Calculated properties

## lone hafnium atom on a free-standing one-layer 1H-WSe2 membrane with a top-side Se vacancy dimer, in its adsorbed configuration, reached from the upper face
r2SCAN+rVV10 results
remark: this method missed its lab check
height above the mid-plane of the sheet: 1.94 angstrom

## elementary step Al(CH3)2Cl* → Al(CH3)Cl* + CH3* on NiAl(110) (Al/Ni termination) precovered with 7.5 Cl per nm², cell cross-section 0.94 nm^2
optB88-vdW//rev-vdW-DF2 results
remark: the same calculation in rev-vdW-DF2 missed its lab check on clean surfaces' barriers; only an estimate, as no saddle converged
saddle-point energy with respect to the gaseous reactant: 0.42 eV
transition-state destabilisation relative to the clean surface, both energies referenced to the gas (positive = less stable): 1.34 eV

## amorphous Al2O3/amorphous InGaZn4O7 heterostructure, Zn atom (bonded to 3 O at 1.97 to 2.07 Å and 1 N at 2.00 Å; bonded to the added N; 3.1 Å into the amorphous InGaZn4O7 from the interface) at an O vacancy with added N (charge +4; spin moment 1 μB; 1.7 Å into the amorphous InGaZn4O7 from the interface) in a stack
hybrid DFT (HSE06) results
remark: one small model of the interface; includes a wider rearrangement of the stack; atoms move off their sites
ground-state IAO charge of Zn: 1.50 e

## wet chemical oxidation of the Si-Si bond of SiH(SiH3)(OH)-SiH3 (Si cluster model) with aqueous H2SO5, 3 additional explicit water molecules, 1 M preassociated etchant, stepwise oxidation
PBE0-D3(BJ)/SMD//B3LYP-D4 results
remark: this method missed its lab check; the change with temperature is unreliable
log10 k (Eyring, per bond, k in s⁻¹, 80 °C, 1 M preassociated etchant): 0.0
log10 k (Eyring, per bond, k in s⁻¹, 130 °C, 1 M preassociated etchant): 0.6

## zinc-blende Si0.5Ge0.5 (space group F-43m), cadmium atom occupying a silicon lattice site, an ordered alloy, charge -1, spin 1/2, about Cs symmetry, nucleus: Si with 4 Ge at 2.40 Å, 5.95 Å from the atom with the most spin, mean of 2 alike
hybrid DFT (HSE06) results
remark: sensitive to the k-mesh; the isotropic part lacks core polarization
isotropic ²⁹Si hyperfine parameter A_iso: -7.71 MHz
²⁹Si dipolar hyperfine coupling T (A∥ = a_iso + 2T): -2.23 MHz

## the reaction Mo(C6H6)(CO)3* → Mo(cyclo[CCHCHCHCHCH])(CO)3* + H* on Mo(110) precovered with 9.1 CO per nm², 1.75 nm² cell
harmonic transition-state theory on optB88-vdW//rev-vdW-DF2 results
remark: the same calculation in rev-vdW-DF2 missed its lab check on clean surfaces' barriers; the barrier may be too high, as the path starts above the reactants' lowest state; any barrier to entering the layer is left out; may be too fast, as any rise to the separated fragments isn't counted
decadic logarithm of the reactive sticking coefficient at 300 °C in the absence of blocking by the layer: 0.0

## a bilayer of α-In2Se3-type Al2Se3 (fourfold side down) on α-In2Se3-type Al2Se3 (fourfold side up) in AcBbA CbBaC stacking, sites lettered from the bottom, anions in capitals
optB86b-vdW results
remark: not checked against measurements
ω_shear (rigid layers): 13.8 cm-1
layer-breathing mode (LBM) frequency for rigid layers: 25.6 cm-1

## 2H-WSe2:P (P63/mmc, [P] = 6.7×10²⁰ cm⁻³, 2.08% of Se sites), layered bulk, neutral dopants in a periodic supercell, undoped r2SCAN+rVV10 lattice parameters, without SOC
r2SCAN on r2SCAN+rVV10 geometries results
remark: the same calculation in HSE06 missed its lab check
calculated change in the gap between the host-like VBM and CBM on doping: -0.084 eV

## the reaction SiH2Cl2* → SiH2Cl* + Cl* on Ru/Si-terminated CsCl-type RuSi(110) precovered with 6.2 CO per nm², 0.97 nm² cell
harmonic transition-state theory on RPBE//rev-vdW-DF2 results
remark: the surface itself rearranges
common logarithm of the rate constant of the back reaction in s⁻¹ per site, at 300 °C and unit coverages: 3.9

## reaction Si(OH)3-Si(SiH3)3 + F⁻ (Si-Si cleavage, aqueous, Si cluster model), with 3 extra explicit water molecules and 1 M etchant, via an associative route
LC-ωPBE-D3(BJ)/SMD//B3LYP-D4 results
remark: this method missed its lab check; the vibrations don't confirm a saddle
free energy of the Si–Si cleavage transition state TS2 at 25 °C relative to the reactants at infinite separation: 50.6 kJ/mol

## HCOO* on dmbd-precovered Ru(10-15) (1.2 dmbd/nm²), 1.69 nm² cell, dmbd: 2,3-dimethylbutadiene
rev-vdW-DF2 results
d(O_ads–Ru_surf), shortest: 2.08 angstrom
oxygen–carbon bond length in the adsorbate: 1.27 angstrom
carbon–hydrogen bond length in the adsorbate: 1.11 angstrom

## TaN (tantalum(III) nitride) (space group P-6m2), migration of the copper interstitial
RPBE on r2SCAN geometries results
remark: not checked against measurements; a lower path may be missing
migration barrier within the (001) plane: 3.43 eV
upper bound on the migration barrier for three-dimensional diffusion: 4.70 eV

## alpha-Al2O3 (space group R-3c), Cr on Al's site, charge +2, spin 1/2, about C1 symmetry, nucleus: O with 1 Cr at 1.68 Å and 3 Al at 1.99 to 2.23 Å, 1.68 Å from the atom with the most spin
PBEsol on HSE06 geometries results
¹⁷O isotropic hyperfine coupling constant: 4.23 MHz
axial component of the ¹⁷O hyperfine tensor, (A∥ − A_iso)/2: 3.51 MHz
integrated spin magnetization in the atom's Voronoi volume: -0.055 electrons

## free-standing (011) slab of polar orthorhombic (Pca21) Hf0.5Zr0.5O2 with 8 cation layers, c as the polar axis, Hf and Zr alternating plane by plane, 37 Å² slab cell with 2 × (F replacing O on its negative face plus F⁻ added on its positive face)
r2SCAN+rVV10 results
remark: not checked against measurements; it may have no barrier to the lower form; only metastable
mean bond length in cation plane 1 from the P+ surface: 2.076 angstrom
mean bond length in cation plane 2 from the P+ surface: 2.134 angstrom
mean bond length in cation plane 3 from the P+ surface: 2.134 angstrom
mean bond length in cation plane 4 from the P+ surface: 2.151 angstrom
mean bond length in cation plane 5 from the P+ surface: 2.155 angstrom
mean bond length in cation plane 6 from the P+ surface: 2.145 angstrom

## F/SiO2(0001) (α-quartz, F coverage 9.7 nm⁻²), etch step (*O)SiF3 + ClF3(g) → *OClF2 + SiF4(g) (ClF3 breaking the last Si-O back bond; once the site has reacted with 1 HF), supercell cross-section 1.44 nm²
HSE06-D3(BJ)//r2SCAN+rVV10 with a ωB97M-V cluster correction results
remark: not checked against measurements; a better way to the gas may need less
energy required to desorb the volatile reaction product: 0.21 eV

## a-In–Ga–Zn–O with cation ratio In:Ga:Zn = 4:1:1, O atom (bonded to 3 In and 1 Zn; 3.79 Å from the defect) at interstitial H (charge +1; as a hydroxyl; nearest metals Zn at 2.4 Å, Zn at 2.5 Å, In at 2.6 Å, Ga at 2.6 Å and Ga at 2.8 Å)
HSE06 on r2SCAN geometries results
remark: such values missed their lab check; a learned potential made the glass
¹⁷O quadrupole coupling constant (C_Q): 3.19 MHz

## clean Al(111), ordered monolayer of the alkyne C14H26 (R-C≡CH → RCC* + ½ H2, R = dodecyl), surface density 4.84 molecules per nm², 1 in each cell
optB88-vdW on rev-vdW-DF2 geometries results
remark: this kind of calculation missed its lab check; such changes were mostly too negative; noisy by about 0.05 eV; a thicker slab binds a little more weakly
Φ_coated − Φ_uncoated: -1.38 eV

## AlCu (space group C2/m), N at a vacancy of Cu near Cu on Al's site, on one Al 2d site, cell angle β = 125°
RPBE + defect scattering theory results
remark: not checked against measurements; probably only metastable against splitting into two defects
Tr(Δρ0)/(3c) (c → 0): 24.4 μΩ cm per at.%

## aqueous conversion of [Ba(OH)(H2O)7]⁺ (dodecahedral, singlet) to [Ba(OH)(H2O)6]⁺ (pentagonal bipyramidal, singlet), water gained or lost referenced to the liquid
ωB97M-V/SMD//B3LYP-D4 with no outer waters results
remark: not checked against measurements
standard Gibbs energy change (ΔG°, 25 °C): 8.0 kJ/mol

## a-In–Ga–Zn–O with cation ratio In:Ga:Zn = 4:2:3, Ga atom (neighbours O at 1.84 and 1.88 Å; H at 1.56 and 1.67 Å; nearest metal Zn at 2.93 Å; 1.55 Å from the defect) at an O vacancy holding two H (charge 0; as two H on metals; the missing O was bonded to 1 In, 1 Ga and 2 Zn; nearest metals Ga at 1.6 Å, Zn at 1.9 Å, In at 2.5 Å, Zn at 2.7 Å and Zn at 3.4 Å)
LAK on r2SCAN geometries results
remark: such values missed their lab check; a learned potential made the glass
⁷¹Ga QCC (C_Q): -21.4 MHz
asymmetry parameter of the nuclear quadrupole interaction: 0.08

## hydroxyl-covered m-HfO2(-111) with terminal OH at 2.3/nm², bridging OH at 2.3/nm² and H2O at 2.3/nm², C atom (bonded to 3 H and O) of intact adsorbed MeOH, adsorbed at a surface density of 0.76 × 10¹⁴ per cm²
r2SCAN+rVV10 results
length of the C–H bond: 1.09 angstrom
length of the C–O bond: 1.43 angstrom
height h above the top non-H atom of the adsorbate-free slab: 1.5 angstrom

## bare tetragonal SrTiO3(001), SrO-ended, recoil ejection of O from the surface, kick along the outward normal to the O atom, which has 1 O-Ti and 4 O-Sr bonds to the surface and is outermost, 1.21 nm² cell at 0 K
DFT (r2SCAN) results
bond length d_O–Ti to the substrate before the impulse: 1.93 angstrom
mean d_O-Sr to the surface prior to the kick: 2.75 angstrom
net Bader charge of the kicked oxygen atom prior to recoil: -1.38 e
mean Bader charge ⟨q_Sr⟩ of its bonding partners before the recoil: 1.62 e
mean Bader charge ⟨q_Ti⟩ of its bonding partners before the recoil: 2.23 e

## w-aluminium nitride, boron–germanium defect pair (B_{Al}–Ge_{Al}), charge +1, atom: B with 4 N at 1.64 to 1.78 Å, part of the defect
DFT (r2SCAN) results
ground-state partial charge on boron from Bader analysis: 2.16 e

## amorphous In-Ga oxide (In:Ga = 1:2), Ga atom (bonded to 4 O at 1.80 to 1.94 Å) (the higher in coupling of 2 such), defect-free, quenched sample 3
LAK on r2SCAN geometries results
remark: such values missed their lab check; a learned potential made the glass
⁷¹Ga QCC (C_Q): 22.5 MHz

## Cu3Al (space group Pmmn), free-standing 0.47 nm diameter [100] nanowire, with the a axis shorter than b, 6 atoms per repeat, as Al2Cu4, 300 K, current along the wire
RPBE on rescaled r2SCAN geometries results
remark: not checked against measurements
G_ball (ΔEF = -0.2 eV): 3.99 G₀
G_ball (ΔEF = -0.1 eV): 4.00 G₀
G_ball (ΔEF = +0.1 eV): 4.10 G₀
G_ball (ΔEF = +0.2 eV): 3.17 G₀

## clean Ir(111), C atom (in C6H14NSi; bonded to H, N and 2 C; one of 2 alike) of reacted SiH3(NiPr2) (split into C6H14NSi (on Ir) and 3 × H (on Ir)), adsorbed at a surface density of 0.98 × 10¹⁴ per cm²
r2SCAN ΔSCF on r2SCAN+rVV10 geometries results
remark: not checked against measurements; other products may be lower; the hole is probably overscreened in this small cell; a charge-transfer final state, so the main line may lie higher
core-level C 1s binding-energy shift (relative to C bonded to H, N and 2 C in gaseous SiH3(NiPr2), after adding the adsorbate-free surface's work function): 0.04 eV

## transition state 2 of the aqueous-phase AlCl2(H2O)-AsH2 + HBr reaction (Al–As scission, cluster model of AlAs), 3 further explicit waters, etchant at 1 mol/L, its parts already together, direct path with no adduct; at this point: Al-Br forms and Al-As breaks
B3LYP-D4/C-PCM results
Al–As_LG distance (LG: leaving group): 4.401 angstrom
abs(ν_imag): 62 cm-1
aluminum–bromine separation along the forming bond: 3.490 angstrom
forming bond–leaving group bond angle: 126 degrees

## polar orthorhombic (Pca21) HfO2 with Sc on 3.12% of the cation sites and V on 3.12% of the cation sites, stress-free, one quasi-random Hf30ScVO64 cell, single domain, axis 1 the long one and 3 along the polarization as counted from fluorite
DFT (r2SCAN) results
remark: not checked against measurements
elastic tensor component C11: 320 GPa
elastic tensor component C22: 395 GPa
elastic tensor component C33: 394 GPa
elastic tensor component C23: 126 GPa
elastic tensor component C13: 90 GPa
elastic tensor component C12: 120 GPa

## a shorted capacitor of wurtzite Al0.67Sc0.33N (0001) between Mo(110) electrodes, 8 cation planes thick, ordered alloy with zigzag chains of the rarer cation, bcc Mo strained to fit the film, abrupt single-domain model, with W in place of the metal of the electrode's first plane at its top interface, polarized away from the top interface
r2SCAN+rVV10 results
remark: not checked against measurements
zero-field out-of-plane polarisation of the structure at the film centre, referenced to the layered hexagonal structure: 108.9 μC cm⁻²
electric displacement field (D) at the film midplane: 110.2 μC cm⁻²
perpendicular strain ε⊥ at the centre of the film, measured from bulk with the same in-plane lattice: 0.3 %
mean cation–anion relative polar displacement along the plane normal in the bulk: 0.50 angstrom

## gas-phase dissociative electron attachment e⁻ + Sn(Me-amd)2 → Sn(Me-amd)⁻ (rearranged) + Me-amd, Me-amd: N,N'-dimethylacetamidinato
r2SCAN-D4//ωB97X-D3(BJ) results
remark: not checked against measurements; a ground state's spin is unsure
Eth (thermochemical, 0 K): 2.73 eV

## amorphous Ga2O3, O atom (bonded to 3 Ga; 3.46 Å from the defect) (the higher in shift of 2 such) at interstitial H (charge +1; as a hydroxyl; nearest metals Ga at 2.3 Å, Ga at 2.3 Å, Ga at 2.5 Å, Ga at 2.5 Å and Ga at 3.1 Å)
DFT (r2SCAN) results
remark: not checked against measurements; a learned potential made the glass; without the cell's charged background, about 0.2 eV higher per unit of positive charge; with the core hole its sign may differ
O 1s BE shift (initial state only) vs. mean O BE of the defect-free film: 0.72 eV
initial-state O 1s core-level binding energy shift relative to the same atom in the defect-free structure: -0.07 eV

## bcc W Σ9 (114)[1-10] symmetrical tilt grain boundary containing Ni, substitutional at W site, 4.69 solute atoms/nm²
PBEsol + Landauer transport results
remark: the same calculation in r2SCAN missed its lab check on pure metals' clean boundaries; the functionals differ widely on the added resistance; may not be converged
solute-induced increase in specific grain boundary resistance: 0.37 fΩ m²
specific resistance: 1.59 fΩ m²
mean electron reflection probability: 60.2 %
Landauer conductance divided by cross-sectional area: 0.3782 ×10¹⁵ S/m²